- Al_4 cluster on the clean Ti-terminated TiN(111) surface, energetically preferred 3D or upright adsorption geometry: GGA-PBEsol (remark: the program warned about an electronic state; the slab's magnetism may be an artefact) shortest Al-Al distance within the cluster 2.55 Å, shortest distance to a surface Ti atom 2.64 Å, net Bader charge on the cluster -1.20 e, net Hirshfeld spin moment on the cluster 0.0 μB, adhesion energy against the free cluster frozen in this shape (positive if bound) 9.19 eV